Simulation summary

Formula, Space group, Case, Theory, Remark, Result, experiment
Nb6Cr, C2/m, -1% uniaxial strain along [100], r²SCAN, without LO-TO splitting, ω_max(Γ) 233 1/cm, -
Ti3Ta2NbC6, P-3m1, -, rSCAN, -, average volume per atom 11 Å³/atom, -
ScGa2Al2N5, R3m, -, GW (G0W0 from HSE06), -, calculated bandgap energy 4.1 eV, -
AgAuNi10, C2/m, -, PET-OMat-S (machine-learned potential), -, average volume per atom 12 Å³/atom, -
CrRh4, I4/m, +0.5% uniaxial strain along [100], PBEsol, -, "near-Fermi-level density of states (DOS, window half-width ≈ 0.2 eV) 1.133 states/eV per atom; spin polarisation of the electronic states near the Fermi level 10.06 %; largest local magnetic moment (spin contribution) 1.564 μ_B; strain energy 0.346 meV atom⁻¹; uniaxial stress (tension positive) 1.673 GPa", -
Zn2SeTe, P-4m2, -, TASK, -, calculated min. direct gap 2.339 eV, "ZnSe0.5Te0.5 (alloy, F-43m): band gap = 2.12 eV"
Si2GeSn, Fmm2, at 2 GPa, PET-OMat-S (machine-learned potential), -, average volume per atom 25 Å³/atom, -
ZrAuZn2, Fm-3m, -, r²SCAN, -, average volume per atom 16 Å³/atom, -
RbBaF3, R3c, -, PET-MAD-S 1.6 (machine-learned potential), -, average volume per atom 23 Å³/atom, -
RuCo2NiSi8, P4/mmm, -, PBEsol, -, Voigt–Reuss–Hill shear modulus 42.35 GPa; Young's modulus (Voigt–Reuss–Hill average) 118.1 GPa; elastic stiffness c11 234.4 GPa; elastic stiffness c12 158.6 GPa; elastic stiffness c13 171.0 GPa; elastic stiffness c33 203.5 GPa, -
ordered Sn0.5Si0.5O2, Cmmm, "+4.5% shear, axes [001] and [010]", r²SCAN-L, -, calculated min. direct gap 2.430 eV, -
LaGa2Ge2, I4/mmm, -, PBEsol, -, "Drude ħω_p (rms average over x, y and z) 6.276 eV; ab-plane unscreened plasma frequency 7.400 eV; Drude ħω_p (c-axis component) 2.941 eV; ⟨ρλ⟩ (orientational average) 12.30 10⁻¹⁶ Ω m²; ρλ figure of merit for basal-plane transport 9.327 10⁻¹⁶ Ω m²; ρλ along the c-axis 34.02 10⁻¹⁶ Ω m²", -
Ag2ZnTiS3Te, Cm, -, MACE-MPA-0+D3(BJ) (machine-learned potential), -, formation energy from the elements -0.6 eV/atom, -
cubic BaZrO3, Pm-3m, +1% uniaxial strain along [001], HSE06, -, calculated min. direct gap 4.889 eV, "unstrained BaZrO3 (cubic perovskite, Pm-3m): smallest direct gap = 5.3 eV (Gamma-Gamma)"
Li2InYSe4, P2/m, -, r²SCAN, doubtful, ε(0) 28, -
Ti2CSi MAX phase, -, ε_biax = +1.5% in the (0001) plane, SCAN, -, average volume per atom 13 Å³/atom, -
ordered AlP0.2Sb0.8, I-4, ε_biax = +1.2% in the (001) plane, r²SCAN, -, strain along the (001) plane normal -1.150 %, -
AgZnScSe3, Cm, -, HSE06, -, mean bond length between the Sc site and its 4 nearest neighbours 2.573 Å, -
TiVMoPt, F-43m, -, HSE06, -, "near-Fermi-level density of states (DOS, window half-width ≈ 0.2 eV) 0.828 states/eV per atom; mean Fermi velocity ⟨vF⟩ 3.064 10⁵ m/s", -
CdGa2S4, P-42m, -, PET-OMat-S (machine-learned potential), -, Voigt–Reuss–Hill shear modulus 22.75 GPa; Young's modulus (Voigt–Reuss–Hill average) 58.08 GPa; elastic stiffness c11 65.53 GPa; elastic stiffness c12 46.90 GPa; elastic stiffness c13 27.44 GPa; elastic stiffness c33 60.06 GPa, -
Ca3NbSn2O9, P-3m1, -, HISS, -, average volume per atom 13 Å³/atom, -
MgSnSiO5, Cc, -, MACE-MPA-0 (machine-learned potential), -, lowest q = 0 optical phonon frequency ν_opt (minus sign if imaginary) 101.7 1/cm, -
Ga3AlP2Sb2, P3m1, -, LDA, -, average volume per atom 24 Å³/atom, -
Cd4Be2STe5, P3m1, -, PET-OMAD-S (machine-learned potential), -, lowest q = 0 optical phonon frequency ν_opt (minus sign if imaginary) -88.56 1/cm, -